Simulation summary

With r²SCAN+D4, we obtain for a neutral N vacancy (site 1 of 3) in In2Al3N5 (R-3m) (40-atom cell, from the pure elements) (remark: doubtful: it includes the strain energy of another functional's geometry) an E_form of 3.74 eV.

With MACE-MPA-0 (machine-learned potential), we obtain for Sn_i× in Ag6InSn (P4/mmm) (32-atom supercell, referenced to the pure elements) an E_form of 2.18 eV.

Calculations on V_Zn× (site 4 of 5) in MgO6Zn5 (Cm) (24-atom supercell, referenced to the pure elements) with DFT-PBE yield an E_form of 5.31 eV.

With DFT-PBEsol, we obtain for V_Ga× in As3GaTi2 (P-6m2) (24-atom supercell, referenced to the pure elements) (remark: doubtful: it includes the strain energy of another functional's geometry) an E_form of 0.50 eV.

Calculations on V_In× in ordered Mn3In0.5Ga0.5C (Fm-3m) (40-atom supercell, referenced to the pure elements) with SevenNet-0 (machine-learned potential) yield an E_form of 1.91 eV.

With MACE-MPA-0 (machine-learned potential), we obtain for Y_In× (site 1 of 2) in In2N5Sc2Y (R3m) (30-atom supercell, referenced to the pure elements) an E_form of -4.14 eV.

Calculations on V_O× (site 4 of 4) in ordered Sn0.25Ge0.5Si0.25O2 (P2) (24-atom supercell, referenced to the pure elements) with revTPSS (remark: doubtful: it includes the strain energy of another functional's geometry) yield an E_form of 3.79 eV.

Calculations on O_i× in AlInMgO4 (R3m) (28-atom supercell, referenced to the pure elements) with DFT-PBE (remark: doubtful: it includes the strain energy of another functional's geometry) yield an E_form of 2.17 eV.

Calculations on Ta_Zn× (14-fold site) in Ta4Zn5 (I4/mmm) (supercell of 27 atoms, under tantalum-rich conditions) with DFT-PBE yield an E_form of 0.84 eV.

Calculations on V_Sn× in ordered Sn0.5Si0.5O2 (Cmmm) (24-atom supercell, referenced to the pure elements) with DFT-PBEsol (remark: doubtful) yield an E_form of 9.15 eV.

Calculations on V_Al× (site 1 of 5) in Al5Co2Cu2Pt (P4mm) (40-atom supercell, referenced to the pure elements) with DFT-PBEsol yield an E_form of 2.18 eV.

With DFT-PBE, we obtain for Mg_Zn× (site 2 of 3) in Cd2MgO6Zn3 (P3m1) (36-atom supercell, referenced to the pure elements) an E_form of -2.42 eV.

Calculations on Li_Mg× in half-Heusler AsLiMg (48-atom supercell, referenced to the pure elements) with SCAN (remark: doubtful: it includes the strain energy of another functional's geometry) yield an E_form of 0.95 eV.

Calculations on V_O× in β-BeO (supercell of 32 atoms, under oxygen-rich conditions) with DFT (LDA) (remark: doubtful: it includes the strain energy of another functional's geometry) yield an E_form of 8.08 eV.

With DFT (r2SCAN), we obtain for V_As× (site 7 of 8) in ordered Ga0.25Al0.75As (Pm) (32-atom supercell, referenced to the pure elements) (remark: doubtful: it includes the strain energy of another functional's geometry) an E_form of 4.59 eV.

Calculations on V_Al× in Al2LaO6Y (R32) (40-atom supercell, referenced to the pure elements) with DFT-PBEsol yield an E_form of 12.28 eV.

With DFT (LDA), we obtain for V_S× (site 4 of 4) in MoSSe (P3m1) (36-atom supercell, referenced to the pure elements) (remark: doubtful: it includes the strain energy of another functional's geometry) an E_form of 3.49 eV.

With DFT-PBE, we obtain for a neutral Si vacancy (site 2 of 2) in GeSi3O8 (P2/m) (48-atom cell, from the pure elements) (remark: doubtful: it includes the strain energy of another functional's geometry) an E_form of 13.69 eV.

With MACE-MPA-0 (machine-learned potential), we obtain for a neutral Cl vacancy in ThCl4 (I41/amd) (30-atom cell, Cl-rich) an E_form of 2.57 eV.

With r²SCAN+D3(BJ)-ATM, we obtain for a neutral In vacancy (site 2 of 3) in In3GaSe2S2 (P3m1) (under +1.5% of biaxial strain in the (0001) plane, 32-atom cell, from the pure elements) (remark: doubtful: it includes the strain energy of another functional's geometry) an E_form of 2.97 eV.

Calculations on S_i× in ordered Mg0.75Zn0.25S0.5Te0.5 (Cmm2) (32-atom supercell, referenced to the pure elements) with DFT (LDA) (remark: doubtful: it includes the strain energy of another functional's geometry) yield an E_form of -0.05 eV.

Calculations on As_P× (site 2 of 2) in AsGa3P2 (P3m1) (24-atom supercell, referenced to the pure elements) with DFT-PBE yield an E_form of 0.18 eV.

Calculations on a neutral Cd interstitial in CdAl2Se4 (Fd-3m) (28-atom cell, from the pure elements) with DFT (LDA) (remark: doubtful: it includes the strain energy of another functional's geometry) yield an E_form of 1.89 eV.

With DFT (r2SCAN), we obtain for V_Se× (next to 3 Cd and 1 Zn) in Cd3Se2Te4Zn3 (P3m1) (36-atom supercell, referenced to the pure elements) (remark: doubtful: it includes the strain energy of another functional's geometry) an E_form of 2.99 eV.

With SevenNet-l3i5+D3(BJ) (machine-learned potential), we obtain for V_Te× in ordered AlTe0.25Se0.5S0.25 (P3m1) (32-atom supercell, referenced to the pure elements) an E_form of 1.52 eV.

With DFT (r2SCAN), we obtain for Si_Ge× in ordered Ge0.5Si0.5O2 (I41md) (48-atom supercell, referenced to the pure elements) (remark: doubtful: it includes the strain energy of another functional's geometry) an E_form of -3.13 eV.

Calculations on V_S× (site 4 of 4) in Mo2NbS8W (Pmm2) (24-atom supercell, referenced to the pure elements) with PBE+D3(BJ) yield an E_form of 3.33 eV.

Calculations on H_i× in CaS (I4/mmm) ((001) biaxial strain ε = -1.5%, 32-atom cell, Ca-rich limit) with DFT-PBE yield an E_form of 2.08 eV.

Calculations on V_B× in B2K3Nb3O12 (P-62m) (40-atom supercell, referenced to the pure elements) with SevenNet-l3i5+D3(BJ) (machine-learned potential) yield an E_form of 10.61 eV.

Calculations on V_C× in CNTi2 (R-3m) (28-atom supercell, referenced to the pure elements) with vdW-DF2 (remark: doubtful: it includes the strain energy of another functional's geometry) yield an E_form of 1.07 eV.

With MACE-MPA-0 (machine-learned potential), we obtain for V_N× in N4Zr3 (I-43d) (supercell of 28 atoms, under nitrogen-rich conditions) an E_form of 3.41 eV.

With PET-MAD-S 1.6 (machine-learned potential), we obtain for C_i× in Be (P63/mmc) (36-atom supercell, referenced to the pure elements) an E_form of 3.19 eV.